First-principles data

According to r²SCAN, francium silver fluoride (Fr4Ag3F10) (space group I4/mmm) has a cell volume per atom of 19.4 A^3/atom.

According to r2SCAN+rVV10, Ga2SeS2 (space group I41md) has an elastic constant C11 of 79.4 GPa, an elastic constant C12 of 14.5 GPa, an elastic constant C13 of 14.6 GPa, an elastic constant C33 of 56.1 GPa, an elastic constant C44 of 25.1 GPa and an elastic constant C66 of 13.0 GPa.

At the r²SCAN level, Au7As (space group Fm-3m) shows an EFG tensor eigenvalue V_zz for As of 0.00 ×10²¹ V/m².

At the r2SCAN+rVV10 level, GdSbAt6 (space group C2) shows an EFG tensor eigenvalue V_zz for Gd of 0.52 ×10²¹ V/m², an electric field gradient asymmetry η at the gadolinium nucleus of 0.37, an absolute value of the nuclear quadrupole coupling constant of gadolinium of 16.1 MHz, a highest NQR transition frequency for Gd of 8.22 MHz, an EFG tensor eigenvalue V_zz for Sb of -1.54 ×10²¹ V/m² and an electric field gradient asymmetry η at the antimony nucleus of 0.37.

According to r2SCAN+U, cobalt ruthenium fluoride (CoRuF6) (space group P1) has a distance to the convex hull of 8 meV per atom and a ρ of 4.72 g/cm3.

According to HSE06, NbMo2O6 (space group P42nm) has a largest absolute integrated magnetization in any Mo atomic sphere of 1.62 μ_B.

At the r2SCAN+U level, lithium nickel oxide (LiNiO2) (space group C2/m) shows an elastic constant C44 of 67.2 GPa, an elastic constant C55 of 54.6 GPa, an elastic constant C66 of 94.6 GPa, an elastic constant C15 of 15.6 GPa, an elastic constant C25 of -7.0 GPa and an elastic constant C35 of 6.0 GPa.

At the r²SCAN level, Nb2V2W3 intermetallic (space group C2/m) shows an average partial charge on niobium by Bader partitioning of 0.51 e, an average partial charge on vanadium by Bader partitioning of 0.56 e and an average partial charge on tungsten by Bader partitioning of -0.71 e.

At the r²SCAN level, AuCu3-type ScPd3 shows a Sc 3d PDOS per atom integrated over occupied states of 1.7, an occupied Sc 3d band centre relative to E_F of -2.58 eV, a Pd 4d PDOS per atom integrated over occupied states of 9.3 and an occupied Pd 4d band centre relative to E_F of -2.72 eV.

At the r2SCAN+U level, Mg3Mn3(AsO4)4 (space group P21/c) shows an electron effective mass m_n* (density of states) of 0.43 m₀, a conduction-band effective DOS at room temperature of 7.2e+18 cm⁻³, an energy of the next same-spin conduction band above the lowest conduction band of 0.61 eV, a DOS effective mass m*_DOS (holes) of 19 m₀, a 300 K effective density of valence-band states N_V of 2e+21 cm⁻³ and an E(VB) − E(VB−1) in the spin channel of the valence-band maximum of 0.00 eV.

According to r2SCAN+U+rVV10, manganese gallium iodide (MnGa2I8) (space group C2/m) has a maximum sphere-projected spin moment of 4.62 μ_B.

At the r²SCAN level, CaAu10Al2 intermetallic (space group Fmmm) shows an electronic DOS at the Fermi energy of 0.28 per eV per atom.